| compound | space group | system | theory | remark | result |
|---|---|---|---|---|---|
| (B, F) co-doped rutile TiO2 with 1 B replacing Ti and 1 F replacing O in 16 formula units | - | energetically most favorable arrangement found, stress-free (P1), referred to the ideal rutile cell with a ≤ b | DFT-LDA | the same calculation in PBEsol on the r2SCAN+rVV10 structure missed its lab check; the rutile cell can't hold a distortion that may lower it | clamped-ion permittivity ε_∞,a 6.77; high-frequency dielectric constant along b 6.80; optical permittivity ε_∞ along c 8.00 |
| interfacial P in the Ru(0001)/two-layer graphene coincidence supercell | - | 1 solute per 0.82 nm², 13:16 surface-cell coincidence, twist 13.9°, graphene strain -1% and -1% | rev-vdW-DF2 | not checked against measurements; an idealized interface, with no sites tried inside the graphene | segregation energy at the most stable site, relative to a substitutional site in bulk Ru (negative = favorable segregation) -1.80 eV |
| o-hafnium(IV) oxide | No. 29 | Ti(Hf)–V(O), charge +1, spin 1/2, on the O site with 4 Hf at a mean 2.18 Å, about C1 symmetry, nucleus: O with 2 Hf at 2.03 to 2.09 Å and 1 Ti at 2.04 Å, 2.04 Å from the atom with the most spin | HSE06 hybrid DFT | the electron may be partly the host's own | a_iso(¹⁷O) 2.24 MHz; anisotropic ¹⁷O hyperfine coupling constant b (A∥ = a + 2b) -2.28 MHz; quadrupolar coupling constant χ of oxygen-17 1.49 MHz; quadrupolar asymmetry parameter η_Q 0.77; ∫(ρ↑ − ρ↓) dV over the atom's Voronoi cell 0.015 electrons; l = 1 component of the spin population in the atom's PAW sphere 0.001 electrons |
| reaction Al(CH3CH(CH2)CH3)(hfac)* → Al(CH3CH(CH2)CH3)* + hfac* on Al/Cu-terminated η2-CuAl(001) (axes b < c < a) | - | hfac: hexafluoroacetylacetonate | optB88-vdW//rev-vdW-DF2 | this method puts whole depositions too far uphill | ΔE_rxn (species adsorbed separately) 1.23 eV |
| one Ag interstitial in organosilicate glass (SiCOH) with one CH3 per Si | - | charge state q = 0, lowest-energy site per supercell, averaged over supercells | r2SCAN meta-GGA | this method missed its lab check; the glass is a bond-switching model | nearest-neighbor distance of Ag 2.59 angstrom |
| monoclinic ZrO2(-111) hydroxylated to 4.5 bridging OH/nm² | - | reaction O-H* + Zr(NEt2)4 → O-Zr(NEt2)3* + HNEt2 (first ligand exchange), 1.33 nm² surface cell | transition-state theory on HSE06-D3(BJ)//r2SCAN+rVV10 | r2SCAN+rVV10 missed its lab check on barriers; a barrierless path may exist | common logarithm of the rate coefficient in s⁻¹ for reaction from the adsorbed state at T = 100 °C 11.3; common logarithm of the rate coefficient in s⁻¹ for reaction from the adsorbed state at T = 200 °C 11.6; common logarithm of the rate coefficient in s⁻¹ for reaction from the adsorbed state at T = 300 °C 11.8; common logarithm of the rate coefficient in s⁻¹ for reaction from the adsorbed state at T = 400 °C 11.9 |
| amorphous InGaZnO_x (In/Ga/Zn molar ratio 1/4/1) | - | O atom (bonded to 1 In, 2 Ga and 1 Zn at 1.87 to 2.18 Å), quenched structure 7, no defects | LAK on r2SCAN geometries | such values missed their lab check; a learned potential made the glass | C_Q(¹⁷O) -2.06 MHz |
| amorphous oxide of In and Ga in the atomic ratio 1:2 | - | In atom (neighbours O at 2.10, 2.10, 2.14 and 2.16 Å; H at 1.86 Å; nearest metal In at 3.10 Å; 1.86 Å from the defect) at interstitial H (charge -1; as H on metal; nearest metals In at 1.9 Å, In at 2.0 Å, Ga at 3.2 Å, Ga at 3.2 Å and In at 3.5 Å) | HSE06 on r2SCAN geometries | such values missed their lab check, which had only other elements; a learned potential made the glass; usually not the lowest form at this charge; includes a lasting rearrangement of the glass | nuclear quadrupole interaction constant C_Q(¹¹⁵In) -223 MHz; η_Q 0.61 |